Calculated properties

amorphous Al2O3 with 7.2×10¹⁴ OH/cm², reaction MoCl5 → MoCl4* + Cl* at a full inhibitor layer of phenylphosphonic acid (bound by PhPO3H2 + OH* → PC6H6O3* + H2O; 3.6 per nm²), in-plane cell area 1.11 nm², pressure of the gas 10 Pa | transition-state theory on rev-vdW-DF2//r²SCAN+rVV10 (remark: not checked against measurements; a higher saddle may lie on the way; an unconfirmed saddle; one patch of a glass that a learned potential made; the product can fall back, so it assumes a further step that takes 1 s; the slab has a lower form; with estimated vibrations) | log10 of the net turnover frequency in s⁻¹ at 250 °C, neglecting competing reactions -25.7 | log10 of the net turnover frequency in s⁻¹ at 400 °C, neglecting competing reactions -23.0 | log10 of the net turnover frequency in s⁻¹ at 550 °C, neglecting competing reactions -21.3
clean TiN (100) facet, reaction Ru(tmm)(CO)3 → Ru(tmm)(CO)2* + CO* (Ru(tmm)(CO)3 = tricarbonyl(trimethylenemethane)ruthenium) at a full inhibitor layer of CF3C2H4SH (bound by CF3C2H4SH → C3H4SF3* + ½ H2; 5.6 per nm²), in-plane cell area 1.78 nm², pressure of the gas 10 Pa | transition-state theory on rev-vdW-DF2//r²SCAN+rVV10 (remark: not checked against measurements; from a constrained structure, not a true saddle; the final products' energy is unknown; with estimated vibrations) | log10 of the net turnover frequency in s⁻¹ at 150 °C, neglecting competing reactions -104.9 | log10 of the net turnover frequency in s⁻¹ at 250 °C, neglecting competing reactions -85.3 | log10 of the net turnover frequency in s⁻¹ at 350 °C, neglecting competing reactions -72.0
amorphous HfO2 with 6.7 OH per nm², HfCl4 adsorbed on a full inhibitor layer of pinacolborane (bound by HBpin + H* → BC6H12O2* + H2; 3.3 per nm²), 1.19 nm² cell | ωB97M-V//r²SCAN+rVV10 (remark: not checked against measurements; one patch of a glass that a learned potential made) | molecular ΔE_ads (negative for binding) -0.50 eV
bare tungsten(110), reaction Hf(NEtMe)4 → Hf(NEtMe)3* + NEtMe* (Hf(NEtMe)4 = tetrakis(ethylmethylamido)hafnium) at a full inhibitor layer of butanethiol (bound by BuSH → C4H9S* + ½ H2; 6.1 per nm²), less one molecule per cell,, in-plane cell area 1.48 nm², pressure of the gas 10 Pa | transition-state theory on r²SCAN+rVV10 (remark: not checked against measurements; from a constrained structure, not a true saddle; the final products' energy is unknown; the reference layer relaxed to a lower form; with estimated vibrations) | log10 of the net turnover frequency in s⁻¹ at 150 °C, neglecting competing reactions -84.1 | log10 of the net turnover frequency in s⁻¹ at 250 °C, neglecting competing reactions -69.4 | log10 of the net turnover frequency in s⁻¹ at 350 °C, neglecting competing reactions -59.3
SiOCH model surface of methylated a-SiO2 (2.8 Si-CH3/nm², 1.4 OH/nm²), reaction O-H* + Co(iPr-amd)2 → O-Co(iPr-amd)* + HiPr-amd (Co(iPr-amd)2 = bis(N,N'-diisopropylacetamidinato)cobalt) at a full inhibitor layer of (dimethylamino)trimethylsilane (bound by SiMe3(NMe2) + H* → SiC3H9* + C2H7N; 0.7 per nm²), in-plane cell area 1.45 nm², pressure of the gas 10 Pa | transition-state theory on ωB97M-V//r²SCAN+rVV10 (remark: not checked against measurements; from a constrained structure, not a true saddle; one patch of a glass that a learned potential made; the slab may have a lower form; with estimated vibrations) | activation energy for reaction out of the adsorbed state from the Arrhenius equation at 250 °C 0.33 eV | common logarithm of the forward reaction rate coefficient (per second, from the adsorbed state) at 250 °C 8.3 | log10 γ (γ = reaction probability per collision) at 250 °C -5.1
model of the native oxide film on cobalt, wurtzite CoO(0001) with bridging OH at a surface density of 5.7 nm⁻², reaction O-H* + Ru(cymene)(chd) → O-Ru(chd)(cymene·H)* (Ru(cymene)(chd) = (1,3-cyclohexadiene)(p-cymene)ruthenium), A = 1.40 nm² per cell | r²SCAN+rVV10 (remark: this method missed its lab check on barriers; a lower path may exist) | surface reaction barrier starting from the adsorbed state 1.77 eV | ETS relative to the separated reactants 0.51 eV
hydroxylated (0001) surface of wurtzite ZnO with 5.6 bridging OH groups per nm², reaction Hf(NEtMe)4 → Hf(NEtMe)3* + NEtMe* (with further changes of bonds; Hf(NEtMe)4 = tetrakis(ethylmethylamido)hafnium), A = 1.08 nm² per cell | r²SCAN+rVV10 (remark: this method missed its lab check on barriers; crowded by its periodic images; includes a rearrangement of the surface; the polar slab has an unscreened field) | surface reaction barrier starting from the adsorbed state 0.64 eV
Ru(0001), with a quarter layer of O in hcp hollows (2×2), bis(ethylcyclopentadienyl)ruthenium adsorbed on a full inhibitor layer of butanethiol (bound by BuSH → C4H9S* + ½ H2; 5.7 per nm²), less one molecule per cell,, 1.76 nm² cell | transition-state theory on r²SCAN+rVV10 (remark: not checked against measurements; the reference layer relaxed to a lower form; with estimated vibrations) | common logarithm of k_des in s⁻¹ for the molecularly adsorbed species leaving intact at 150 °C 12.4
bare Cu(111), reaction [C4H9S]* + HfCp(OMe)3 → OMe* + [C4H9S]Hf(C5H5)(OMe)2 (HfCp(OMe)3 = (cyclopentadienyl)trimethoxohafnium) at a full inhibitor layer of butanethiol (bound by BuSH → C4H9S* + ½ H2; 6.1 per nm²), less one molecule per cell,, 1.48 nm² cell, gas at 10 Pa | transition-state theory on rev-vdW-DF2//r²SCAN+rVV10 (remark: not checked against measurements; from a constrained structure, not a true saddle; with estimated vibrations) | activation energy for reaction out of the adsorbed state from the Arrhenius equation at 250 °C 3.46 eV | common logarithm of the forward reaction rate coefficient (per second, from the adsorbed state) at 250 °C -22.8 | log10 γ (γ = reaction probability per collision) at 250 °C -35.8
bare Mo(110), reaction [C3H4F3S]* + MoCl5 → Cl* + [C3H4F3S]MoCl4 at a full inhibitor layer of CF3C2H4SH (bound by CF3C2H4SH → C3H4SF3* + ½ H2; 5.9 per nm²), 1.54 nm² cell | optB88-vdW//r²SCAN+rVV10 (remark: not checked against measurements; a structure isn't fully relaxed; the top may be a constrained point on the way into the layer) | ETS relative to the separated reactants 4.96 eV